compound  case  theory  remark  Gibbs free energy of the reactant complex relative to the separated reactants at 25 °C [kJ/mol]  Gibbs free energy of the first intermediate (adduct) relative to the separated reactants at 25 °C [kJ/mol]  ΔG(TS2, Ge–Ge cleavage) vs. separated reactants at 25 °C [kJ/mol]  ΔG(separated reactants → Int2) at 25 °C, with the bond cleaved and a new substituent on the central atom [kJ/mol]  Gibbs free energy change from the separated reactants to the product complex at 25 °C [kJ/mol]
hydrolysis of the Ge-Ge bond in Ge(GeH3)(OH)F-GeH3 (a cluster model of germanium) in aqueous solution  model with 3 extra explicit waters, reacting associatively in pure water  LC-ωPBE-D3(BJ)/SMD//B3LYP-D4  this method missed its lab check  16.3  71.2  151.8  146.4  10.3